First-principles data

Ti(N(CH3)2)Cl adsorbed on Al-terminated Al3Ti(110)
functional: rev-vdW-DF2
remark: the program warned about an electronic state
net Bader charge on the adsorbate: -0.45 e
work function change on adsorption (one adsorbate per 1.4 nm²): -0.37 eV
highest harmonic wavenumber of the adsorbate: 2984 cm-1

clean (0001) surface of ruthenium, surface Ru atom (bonded to 9 Ru, and to Nb of the adsorbate; 0.1 Å below the adsorbate-free surface's top heavy atom) beside intact adsorbed NbCl5, at a coverage of 0.99/nm²
functional: PBEsol ΔSCF on r2SCAN+rVV10 geometries
remark: its lab check passed, but had no case like this
core-level Ru 3d5/2 binding energy (from the Fermi level, calibrated to one measured line): 279.64 eV
core-level Ru 3d5/2 binding-energy shift (relative to the substrate's own line): -0.35 eV

freestanding HfO$_{2}$ membrane with (111) faces and 5 cation layers, derived from the polar oIII polymorph (Pca2_1), peroxide-type oxygen adsorption on both sides, 1 O per side per 45 Å² cell, polar c-axis
functional: LDA on r2SCAN+rVV10 geometries
remark: not checked against measurements; includes the effect of the field from its faces' net charge
excess energy per surface area (mean of both faces, relative to the crystal and free O2 at 0 K): 1.588 J/m²
energy relative to the bulk monoclinic (P21/c) phase and free O2 at 0 K: 493.8 meV per cation
energy change from the bare film (per O added as a peroxide, taking up O2, negative if favorable): -0.227 eV

dipolar dissociation (DD) channel e⁻ + ZrF$_{2}$Cl$_{2}$ → Cl⁻ + [ZrF$_{2}$Cl]⁺ + e⁻ (gas phase)
functional: PBE0-D3(BJ)//ωB97X-D3(BJ)
remark: not checked against measurements
thermochemical threshold energy at 0 K: 9.35 eV

In-Ga-Zn oxide (amorphous, 2:1:2 metal atomic ratio), O atom (bonded to 2 In and 2 Zn; 3.35 Å from the defect) at interstitial H (charge -1; as a hydroxyl; nearest metals Zn at 2.3 Å, Zn at 2.4 Å, In at 2.5 Å, In at 2.7 Å and In at 3.3 Å)
functional: HSE06 on r2SCAN geometries
remark: such values missed their lab check; a learned potential made the glass; metals trap two of the electrons, and in HSE06 such forms are almost never as stable as charge +1; includes a lasting rearrangement of the glass; the sign means little, as η is near 1
quadrupole coupling C_Q of ¹⁷O: -2.63 MHz

Mn segregated to the Σ3 (111)[1$\bar{1}$0] symmetric tilt GB in body-centred cubic Mo, boundary loaded with 1.45 solute atoms per nm²
functional: r2SCAN
remark: this method missed its lab check
segregation energy from its most stable site in bulk Mo (negative if bound) (most stable site): -0.56 eV

aluminum nitride, V$_{\mathrm{Al}}$ center, charge -2, spin 1/2, about Cs symmetry, nucleus: Al with 4 N at 1.80 to 1.93 Å, 3.76 Å from the atom with the most spin, mean of 4 alike
functional: DD-PBE0 on HSE06 geometries
quadrupole coupling eQVzz/h of ²⁷Al: -9.38 MHz
net spin on the atom (in its Voronoi cell): -0.001 electrons

wurtzite Al$_{0.83}$Sc$_{0.17}$N containing 4.17 at.% lanthanum relative to total cations, stress-free, Al$_{38}$Sc$_{8}$La$_{2}$N$_{48}$ SQS supercell, one configuration
functional: r2SCAN+rVV10
mean Born effective charge of N (perpendicular to c): -2.72 e
mean Born effective charge of N (along c): -2.85 e

Ge in place of one Ta atom 0.8 Å below the Si-terminated TaSi2(10-12) surface, Ge relaxes off the site
functional: BEEF-vdW on rescaled rev-vdW-DF2 geometries
remark: the same calculation in rev-vdW-DF2 missed its lab check on pure metals; a host atom moved far off its site
substitution energy (Ge taken from solid Ge, Ta returned to solid Ta): 2.03 eV
segregation energy (from the like site 4.2 Å deep, negative if this site is favored): -2.46 eV

ordered Ge$_{0.25}$Si$_{0.75}$ (P$\bar{4}$m2, #115), Zn$_{\mathrm{Ge}}$ center, ordered alloy
functional: r2SCAN
remark: this charge state isn't settled; may be far off, from a poor partition
Bader charge of the Zn atom (defect charge 0): 0.04 e

amorphous indium zinc oxide with an atomic In:Zn ratio of 1:3, O atom (neighbours In at 2.02 Å (which has 4 O), Zn at 2.03 Å (4 O), Zn at 2.03 Å (4 O), Zn at 2.35 Å (4 O); 2.79 Å from the defect) at an O vacancy (charge +1; the missing O was bonded to 1 In and 3 Zn; nearest metals Zn at 1.9 Å, Zn at 1.9 Å, Zn at 2.5 Å, In at 2.6 Å and In at 3.3 Å)
functional: r2SCAN
remark: not checked against measurements; a learned potential made the glass; it may ionize in a larger cell; this form is never the stable one in HSE06
isotropic ¹⁷O hyperfine coupling: -60.3 MHz
principal ¹⁷O hyperfine value (smallest in size): -53.0 MHz
principal ¹⁷O hyperfine value (middle in size): -53.4 MHz
principal ¹⁷O hyperfine value (largest in size): -74.6 MHz

interstitial Cl in non-crystalline In$_{2}$O$_{3}$, at a site where it rests at charge -1 as a chloride ion, with Cl bonded to In at 2.67 Å, In at 2.73 Å, In at 2.75 Å, In at 2.77 Å, In at 2.90 Å, Fermi level at the conduction band minimum, against ½Cl2
functional: HISS
remark: a learned potential made the glass; not checked against measurements; one site in one model
formation energy (charge -1): -0.71 eV

vanadium aluminum carbide (P6$_{3}$/mmc, #194), 1/3[2$\bar{1}$$\bar{1}$0](01$\bar{1}$0) slip, slip between atomic layers separated by 0.83 Å
functional: LDA on r2SCAN geometries
remark: not checked against measurements
unstable stacking fault energy (also relaxed sideways): 2902 mJ/m²

clean TiN(100) surface, surface Ti atom (bonded to 5 N, and to 2 C of the adsorbate; 0.1 Å below the adsorbate-free surface's top heavy atom) beside intact adsorbed thiophene, at a coverage of 0.86/nm²
functional: r2SCAN on r2SCAN+rVV10 geometries
Bader charge of Ti (ground state): 1.84 e
Bader charge of Ti (with the core hole, counting its charge): 1.47 e

one Fe atom on free-standing monolayer 1T-PtSe2 with one Se vacancy in the upper face
functional: rev-vdW-DF2 on r2SCAN+rVV10 geometries
remark: not checked against measurements; an electronic state is unsure; from below, a trap on the path costs more to leave; assumes that the spin changes freely; leaving the opening costs more
barrier to pass through the sheet from where it lands (from above): 1.64 eV
barrier to pass through the sheet from where it lands (from below): 0.51 eV

interstitial H near the interface of amorphous Al2O3 on β-Ga2O3(-201), 1.1 Å into the amorphous Al2O3 from interface 2, bonded to 1 O at charge +1, bonded to 1 Ga at charge -1, Fermi level at the VBM of β-Ga2O3, against H2 molecules
functional: HSE06
remark: one site in one model; not checked against measurements
formation energy (charge +1): -3.36 eV
formation energy (charge -1): 4.54 eV